hexagonal Mg2Ge (magnesium germanide) (space group P-62m, no. 189), (10-10) surface, film 12.3 angstroms in thickness by r2SCAN+SOC => N(E) within ~0.2 eV of EF 0.218 states/eV per atom
rhombohedral MoZrTi2C4 (space group R3m, no. 160), lutetium on the zirconium site, substitution level 1/4 by OFR2 => N(E) within ~0.4 eV of EF 0.265 states/eV per atom
Y2IrSi2 (space group P4/mbm), (100) surface, 6.4 Å film by DFT-PBEsol => surface energy γ 1.69 J/m^2
monoclinic GaIn3Te2Se2 (space group Pm, no. 6), two-dimensional structure, layer count 1 by MVS => computed E_gap 2.05 eV
Sc2PN (space group P4/mmm) by r2SCAN-L => N(E) within ~0.4 eV of EF 0.083 states/eV per atom, mixing energy relative to ScN and ScP in the Fm-3m structure 411.1 meV/atom
trigonal SnGaBaH (space group P3m1, no. 156) by DFT-HSE06 => computed E_gap 0.86 eV
tetragonal CuNi14Cr (space group P4/mmm, no. 123), neutral boron interstitial defect, pure-element reservoirs, 32-atom supercell by DFT-r2SCAN (remark: doubtful) => energy of formation 0.07 eV
monoclinic ScYC3N6 (space group Cm, no. 8) by MACE-MPA-0 (machine-learned potential) => G_Hill 41.67 GPa, Hill-averaged Young's modulus 111.6 GPa, highest Gamma-point phonon wavenumber of the calculated cell 2119 1/cm, mixing energy relative to Y2C3N6 and Sc2C3N6 in the C2/m structure 4.690 meV/atom, Poisson's ratio (Voigt–Reuss–Hill average) 0.339, polycrystalline longitudinal sound velocity 7.392 km s⁻¹
cubic W2NbTa(110) slab (space group Fm-3m, no. 225), film 4.5 angstroms in thickness by r2SCAN+SOC => N(E) within ~0.2 eV of EF 1.247 states/eV per atom
rutile (titanium dioxide) by DFT-HSE06 => computed E_gap 3.42 eV; vs experiment: band gap 3.05 eV (rutile, crystalline)
tetragonal Bi4Y5Se (space group I4/m, no. 87), neutral yttrium vacancy defect (next to 4 Bi and 2 Se), 30 atoms/cell by DFT-PBEsol => N(E) within ~0.4 eV of EF 0.245 states/eV per atom
cubic CrNb3 (space group Fm-3m, no. 225) by DFT-r2SCAN => atomic volume 16.2 Å³/atom